Calculated properties

Calculations on tetragonal BeOsSi [I4mm, No. 107] with SG4 yield a computed band gap E_g of 0.52 eV. With B3PW91, we obtain for monoclinic Hg₃SSe₂ [Cc, No. 9] (remark: doubtful: the run may have ended in a false, metastable or unconverged electronic or spin state) a computed band gap E_g of 0.51 eV.